Calculated properties

Compound; Symmetry; Case; expt.; Method; Remark; Result
wurtzite CdTe; P63mc; at 1.5 GPa; -; r2SCAN meta-GGA; -; lowest zone-center optical phonon frequency (negative if imaginary) 25.16 1/cm
Al3PAs2; P3m1; 3 GPa; -; GGA-PBEsol; -; "lowest zone-center optical phonon frequency (negative if imaginary) 60.92 1/cm; mean high-frequency relative permittivity 8.976"
vanadium tantalum carbide (VTaC2); P4/mmm; -; -; GGA-PBE; -; lowest zone-center optical phonon frequency (negative if imaginary) 197.6 1/cm
rutile MgF2; P42/mnm; started as rutile; electronic permittivity = 1.9 (rutile), refractive index = 1.39 (at 633 nm), size of the birefringence = 0.012 (single crystal, green light, optically positive); DFT-LDA; -; "lowest zone-center optical phonon frequency (negative if imaginary) 75.09 1/cm; mean high-frequency relative permittivity 2.012; polarization-averaged long-wavelength refractive index 1.419; optical anisotropy Δn (n_e − n_o) 0.012"
VTiSi; F-43m; -; -; r2SCAN meta-GGA; doubtful; lowest zone-center optical phonon frequency (negative if imaginary) 194.1 1/cm
lead titanium zirconium sulfide (PbTi2ZrS6); P4/mmm; -; -; SevenNet-0 (machine-learned potential); doubtful: it relaxed to a cell whose proportions differ from the given one's by over 8%; lowest zone-center optical phonon frequency (negative if imaginary) -159.4 1/cm
SnSSe; -; sheet; -; PET-OMat-S (machine-learned potential); -; lowest zone-center optical phonon frequency (negative if imaginary) -94.06 1/cm
trigonal tellurium; -; -; -; r2SCAN+D4; -; lowest zone-center optical phonon frequency (negative if imaginary) 86.88 1/cm
Bi2S3 (bismuth sulfide); R-3m; -; -; DFT-LDA; -; lowest zone-center optical phonon frequency (negative if imaginary) 49.80 1/cm
anatase hafnium oxide; -; -2% isotropic strain within the (001) plane; unstrained HfO2 (phase not stated): electronic permittivity = 4 (refractive index squared); GGA-PBE; -; "lowest zone-center optical phonon frequency (negative if imaginary) 111.5 1/cm; mean high-frequency relative permittivity 4.064"
yttrium scandium gallium nitride (YSc2Ga3N6); Cm; -; -; PET-OMat-S (machine-learned potential); -; lowest zone-center optical phonon frequency (negative if imaginary) 37.93 1/cm
La2O3 (lanthanum oxide); P-3m1; -; -; PET-OMat-S (machine-learned potential); -; lowest zone-center optical phonon frequency (negative if imaginary) 97.69 1/cm